At the ωB97X-D3(BJ) level, gaseous GeH2Me2 (name: dimethylgermane) shows a zero-point vibrational energy of 2.434 eV.